Simulation summary

compound & space group & system & method & remark & ΔHf [eV per atom] \\
\hline
Sc3IrRhGa & I4/mmm & - & r²SCAN & - & -1.0 \\
hexagonal Cu1 Ga2 Ti6 & No. 189 & - & MS1 & doubtful: it includes the strain energy of another functional's geometry & -0.3 \\
orthorhombic As2 Sb1 Sn4 & No. 40 & - & HSE06 & doubtful: it includes the strain energy of another functional's geometry & 0.1 \\
monoclinic Hf2 Se8 Ti1 Zr1 & No. 12 & - & vdW-DF-cx & - & -1.3 \\
rhombohedral Li1 O6 Pb2 Sc1 & No. 146 & - & r²SCAN & - & -1.9 \\
trigonal Hf1 Pt1 S6 Zr1 & No. 156 & - & r²SCAN+D3(BJ) & - & -1.4 \\
rhombohedral Ge1 Pd3 Ru1 Si3 & No. 146 & - & r²SCAN & doubtful: it includes the strain energy of another functional's geometry & -0.4 \\
trigonal Nb2 S3 Se3 Ta1 & No. 156 & - & LDA & doubtful: it includes the strain energy of another functional's geometry & -1.0 \\
triclinic Ir2 Rh1 Te8 & No. 2 & - & r²SCAN & - & -0.3 \\
C2H4N2S2 & P21/c & - & MS1 & doubtful: it includes the strain energy of another functional's geometry & 0.0 \\
orthorhombic Au2 Ni3 Pd1 Ta2 & No. 72 & ordering with Ibam symmetry, 50% of pairs unlike & r²SCAN & - & -0.2 \\
monoclinic Hf1 O4 Sb1 & No. 12 & - & rev-vdW-DF2 & - & -2.3 \\
cubic P1 Pt1 Tb1 & No. 216 & - & PET-OMat-S (machine-learned potential) & - & -1.1 \\
orthorhombic Al1 Co1 Nb1 Ti3 & No. 38 & - & PBEsol & - & -0.2 \\
tetragonal As1 Cd1 P1 Pd5 Y1 & No. 99 & - & r²SCAN & - & -0.8 \\
monoclinic Au1 Bi1 Te1 & No. 15 & - & r²SCAN+SOC & doubtful: it includes the strain energy of another functional's geometry & -0.1 \\
monoclinic As1 F5 H2 Te1 & No. 4 & - & r²SCAN+D3(BJ) & doubtful: the cells may differ in a second way, such as a distortion that only some of them made, so their differences needn't come from the stated change & -1.5 \\
hexagonal As1 H1 Na1 Sc1 & No. 186 & - & PBEsol & - & -0.6 \\
tetragonal La2 Pt3 Sn4 Zn1 & No. 115 & - & PBEsol & - & -0.8 \\
W3VSi8 & Cmmm & - & r²SCAN & - & -0.3 \\
tetragonal In1 Ru1 Sc1 Ta1 & No. 99 & - & SCAN & - & -0.4 \\
monoclinic Al4 Ir3 Pt1 & No. 10 & - & r²SCAN & - & -0.9 \\
monoclinic Cd1 Hg4 Se3 Te2 & No. 8 & - & PBEsol & - & -0.2 \\
rhombohedral Al2 In3 P4 Sb1 & No. 160 & - & SevenNet-l3i5 (machine-learned potential) & - & -0.3 \\